First-principles data

Q³ α-cristobalite SiO$_2$(101) surface (4.9 SiOH nm⁻²), band of the O-C stretch of CH3 bonded to O (mixed with the Hf-O stretch of O bonded to C and Hf; the higher in wavenumber of 2 such; one mode per cell) at the reacting site after the step O-Hf(OMe)3* + H2O → O-Hf(OH)(OMe)2* + MeOH (earlier: Hf(OMe)4 monomer binds at O-H and loses OMe as MeOH), simulation cell of 1.6 nm²
functional: r2SCAN+rVV10
remark: not checked against measurements; the product may have lower forms
absolute IR intensity A per cell (E-field perpendicular to the surface): 160 km/mol

H–Si(100)(2×1) with one Si–H bond per dimer atom, band of the antisymmetric deformation of CH3 bonded to N (mixed with the antisymmetric deformation of CH3 bonded to C; the lower in wavenumber of 2 such; one mode per cell) at the reacting site after the step Si-H* + Hf(NEtMe)4 → Si-NEtMe* + HfH(NEtMe)3, simulation cell of 1.2 nm²
functional: r2SCAN+rVV10
remark: not checked against measurements; the product may have lower forms
absolute IR intensity A per cell (E-field perpendicular to the surface): 0.5 km/mol

pristine Ir(111) slab, band of the Ir-H stretch of IrH bonded to 9 Ir and Si (one mode per cell) at the reacting site before the step SiH2Cl* → SiH2* + Cl* (earlier: SiH2Cl2 dissociates at its bond to Cl), simulation cell of 1.0 nm²
functional: DFT (PBEsol)
remark: not checked against measurements; one H had left the Si atom beforehand, which the equation doesn't show
absolute IR intensity A per cell (E-field perpendicular to the surface): 0.2 km/mol

hydroxylated monoclinic HfO$_2$($\bar{1}$11) with terminal and bridging OH densities of 2.3 and 2.3 nm⁻² respectively, band of the Si-C stretch of CH2 bonded to C and Si (one mode per cell) at the reacting site after the step O-H* + Si(nPr)Cl3 → O-Si(nPr)Cl2* + HCl, simulation cell of 1.3 nm²
functional: r2SCAN+rVV10
remark: not checked against measurements; the product may have lower forms
absolute IR intensity A per cell (E-field perpendicular to the surface): 15 km/mol

β-Si$_3$N$_4$(0001) with NH$_2$ and NH coverages of 6.0 and 6.0 nm⁻², band of the C-H stretch of CH3 bonded to N (the 2nd highest in wavenumber of 3 such; one mode per cell) at the reacting site after the step N-H* + HfCp(NMe2)3 → N-Hf(C5H5)(NMe2)2* + HNMe2, simulation cell of 1.5 nm²
functional: DFT (PBEsol)
remark: not checked against measurements; the product may have lower forms
absolute IR intensity A per cell (E-field perpendicular to the surface): 0.8 km/mol

pristine Mo(110) slab, band of the bend of CH bonded to two C and two Mo (mixed with the bend of CH bonded to two C and Mo; C-C stretch of CH bonded to two C and Mo; the 4th highest in wavenumber of 7 such; 2 modes per cell) at the reacting site before the step C5H5* + H* → CpH (earlier: CpH dissociates at a bond to H), simulation cell of 1.1 nm²
functional: r2SCAN+rVV10
remark: not checked against measurements
absolute IR intensity A per cell (E-field perpendicular to the surface): 1.3 km/mol

pristine Ru(0001) slab, band of the wag of CH2 bonded to C and three Ru (one mode per cell) at the reacting site before the step Et* → CH2=CH2* + H* (earlier: Et is adsorbed alone), simulation cell of 1.0 nm²
functional: rev-vdW-DF2
remark: not checked against measurements
absolute IR intensity A per cell (E-field perpendicular to the surface): 1.6 km/mol

pristine Co(0001) slab, band of the C-H stretch of CH bonded to two C and two Co (one mode per cell) at the reacting site after the step aniline → NHPh* + H* (aniline dissociates at a bond to H), simulation cell of 0.8 nm²
functional: rev-vdW-DF2
remark: not checked against measurements; the product may have lower forms
absolute IR intensity A per cell (E-field perpendicular to the surface): 0.1 km/mol

OH-terminated amorphous InGaZnO$_4$ (6.9 OH nm⁻²), band of the Ti-O stretch of O bonded to Ga and Ti (one mode per cell) at the reacting site after the step O-H* + TiCl4 → O-TiCl3* + HCl, simulation cell of 1.2 nm²
functional: r2SCAN+rVV10
remark: not checked against measurements; one small patch, and a learned potential made the glass; the product may have lower forms
absolute IR intensity A per cell (E-field perpendicular to the surface): 79 km/mol

clean 2×1-reconstructed Ge(001) surface, band of the wag of AsH2 bonded to Ge (one mode per cell) at the reacting site after the step AsH3(g) → AsH2* + H* (at the two atoms of one dimer (bare Ge and bare Ge)), simulation cell of 2.6 nm²
functional: rev-vdW-DF2
remark: not checked against measurements; the product may have lower forms
absolute IR intensity A per cell (E-field perpendicular to the surface): 4.0 km/mol